{"formula": "AlGeTe3", "sg": "R-3", "xc": "r²SCAN", "electronic permittivity": 10.56}
{"formula": "brookite (TiO2)", "experiment": "TiO2 (rutile, P42/mnm): electronic permittivity = 7.3 (square of refractive index)", "xc": "r2SCANh", "electronic permittivity": 5.88, "lowest optical vibration at Γ [cm⁻¹]": 127, "highest vibration at Γ, with the longitudinal shift [cm⁻¹]": 892}
{"formula": "HgWO4", "sg": "C2/c, No. 15", "xc": "r2SCANh", "electronic permittivity": 4.43, "lowest optical vibration at Γ [cm⁻¹]": 59, "highest vibration at Γ, with the longitudinal shift [cm⁻¹]": 978}
{"formula": "Zn2Fe3GaO8", "sg": "R-3m", "xc": "HSE06, on the structure from r2SCAN+U", "electronic permittivity": 4.46}
{"formula": "ordered Ba0.5Sr0.5TiO3", "sg": "P4mm, No. 99", "experiment": "Ba0.5Sr0.5TiO3 (alloy, Pm-3m): electronic permittivity = 5.72 (298 K, square of refractive index, film deposited at 40% OMR, refractive index squared)", "xc": "r2SCANh", "electronic permittivity": 5.12, "lowest optical vibration at Γ [cm⁻¹]": -86, "highest vibration at Γ, with the longitudinal shift [cm⁻¹]": 836}
{"formula": "GaSiTe", "sg": "R-3m, No. 166", "xc": "r²SCAN", "electronic permittivity": 9.25}
{"formula": "Mg6SiO8", "sg": "Fm-3m, No. 225", "xc": "GGA-PBEsol", "electronic permittivity": 3.08, "lowest optical vibration at Γ [cm⁻¹]": 213, "highest vibration at Γ, with the longitudinal shift [cm⁻¹]": 780, "mean frequency of the polar vibrations [cm⁻¹]": 414}
{"formula": "Sr3W2O9", "sg": "C2/c, No. 15", "xc": "HSE", "electronic permittivity": 4.02, "lowest optical vibration at Γ [cm⁻¹]": 26, "highest vibration at Γ, with the longitudinal shift [cm⁻¹]": 918}
{"formula": "Ag2CdSnSeS3", "sg": "Cm", "xc": "r²SCAN", "electronic permittivity": 7.41}
{"formula": "Na2ZnSi3O8", "sg": "P21, No. 4", "xc": "HSE", "electronic permittivity": 2.38, "lowest optical vibration at Γ [cm⁻¹]": 76, "highest vibration at Γ, with the longitudinal shift [cm⁻¹]": 1176}
{"formula": "Hf3SnO8", "sg": "P2", "xc": "HSE", "electronic permittivity": 4.07, "lowest optical vibration at Γ [cm⁻¹]": 111, "highest vibration at Γ, with the longitudinal shift [cm⁻¹]": 779}
{"formula": "AgHg2GaS4", "sg": "I-42m, No. 121", "xc": "HSE", "electronic permittivity": 6.71, "lowest optical vibration at Γ [cm⁻¹]": 31, "highest vibration at Γ, with the longitudinal shift [cm⁻¹]": 356}
{"formula": "MgS", "sg": "F-43m", "experiment": "MgS (rock salt, Fm-3m): electronic permittivity = 5.1", "xc": "HSEsol", "electronic permittivity": 3.80, "lowest optical vibration at Γ [cm⁻¹]": 339, "highest vibration at Γ, with the longitudinal shift [cm⁻¹]": 436}
{"formula": "Bi4ZnO9", "sg": "P2/c", "xc": "r²SCAN", "electronic permittivity": 6.11, "lowest optical vibration at Γ [cm⁻¹]": 45, "highest vibration at Γ, with the longitudinal shift [cm⁻¹]": 629, "lowest polar vibration [cm⁻¹]": 74, "static birefringence": 1.62}
{"formula": "Ca2Pd3O8", "sg": "C2/m, No. 12", "xc": "r²SCAN", "electronic permittivity": 6.24, "lowest optical vibration at Γ [cm⁻¹]": 163, "highest vibration at Γ, with the longitudinal shift [cm⁻¹]": 666}
{"formula": "Sr3Ga4O9", "sg": "Cmm2, No. 35", "xc": "r2SCAN0", "electronic permittivity": 3.00, "lowest optical vibration at Γ [cm⁻¹]": 56, "highest vibration at Γ, with the longitudinal shift [cm⁻¹]": 806}
{"formula": "Cu3TaTe3S", "sg": "R3m, No. 160", "xc": "HSEsol", "electronic permittivity": 7.20, "lowest optical vibration at Γ [cm⁻¹]": 62, "highest vibration at Γ, with the longitudinal shift [cm⁻¹]": 422}
{"formula": "Mg2InPN4", "sg": "Pmn21, No. 31", "xc": "r²SCAN", "electronic permittivity": 4.69, "lowest optical vibration at Γ [cm⁻¹]": 111, "highest vibration at Γ, with the longitudinal shift [cm⁻¹]": 984, "mean frequency of the polar vibrations [cm⁻¹]": 389}
{"formula": "La3AgO6", "sg": "P2/m", "xc": "r2SCANh", "electronic permittivity": 4.85, "lowest optical vibration at Γ [cm⁻¹]": 49, "highest vibration at Γ, with the longitudinal shift [cm⁻¹]": 653}
{"formula": "melilite Sr2CoSi2O7", "xc": "HSE06, on the structure from r2SCAN+U", "electronic permittivity": 2.80}
{"formula": "Sr4V4O11", "sg": "C2/m, No. 12", "xc": "HSE06, on the structure from r2SCAN", "electronic permittivity": 4.59}
{"formula": "Ag2BeGeO4", "sg": "I-4, No. 82", "xc": "HSE", "electronic permittivity": 3.91, "lowest optical vibration at Γ [cm⁻¹]": 70, "highest vibration at Γ, with the longitudinal shift [cm⁻¹]": 852}
{"formula": "Gd4Mo4O11", "sg": "Pbam, No. 55", "xc": "PBEsol+U, on the structure from r2SCAN+U", "electronic permittivity": 6.42}
{"formula": "ordered Mg0.5Zn0.5O", "sg": "P3m1, No. 156", "xc": "HSE", "electronic permittivity": 3.19, "lowest optical vibration at Γ [cm⁻¹]": 139, "highest vibration at Γ, with the longitudinal shift [cm⁻¹]": 672}